Calculated properties

With r2SCAN, we obtain for Mg₃InGaO₆ [R3m, No. 160] a nearest neighbours (Ga–O) of 1.92 Å, a nearest neighbours (Mg–O) of 1.95 Å and a nearest neighbours (In–O) of 2.19 Å.

Calculations on Li₄Re₃O₈ [R-3m, No. 166] with r2SCAN yield a nearest neighbours (Li–O) of 1.84 Å and a nearest neighbours (Re–O) of 2.02 Å.

With r2SCAN+U, we obtain for Ac₃Ni₂MnO₉ [P-3m1, No. 164] a nearest neighbours (Mn–O) of 1.91 Å, a nearest neighbours (Ni–O) of 1.97 Å and a nearest neighbours (Ac–O) of 2.74 Å.

Calculations on CsBaSbSe₄ [P2₁/m, No. 11] with r2SCAN+rVV10 yield a nearest neighbours (Sb–Se) of 2.47 Å, a nearest neighbours (Ba–Se) of 3.31 Å and a nearest neighbours (Cs–Se) of 3.65 Å.

Calculations on Mg₂Pt₂Ga₃ [C2/m, No. 12] with r2SCAN yield a nearest neighbours (Pt–Ga) of 2.53 Å and a nearest neighbours (Mg–Pt) of 2.73 Å.

With r2SCAN, we obtain for Ta₁₂Sn₃As [Pmmm, No. 47] a nearest neighbours (Ta–Ta) of 2.59 Å, a nearest neighbours (Ta–As) of 2.87 Å and a nearest neighbours (Ta–Sn) of 2.93 Å.

With r2SCAN+rVV10, we obtain for Ba₈Rh₃Pt [R-3m, No. 166] a nearest neighbours (Ba–Rh) of 3.03 Å and a nearest neighbours (Ba–Pt) of 3.10 Å.

With r2SCAN, we obtain for MgPd5Si2 [Immm] a nearest neighbours (Pd–Si) of 2.32 Å and a nearest neighbours (Mg–Pd) of 2.96 Å.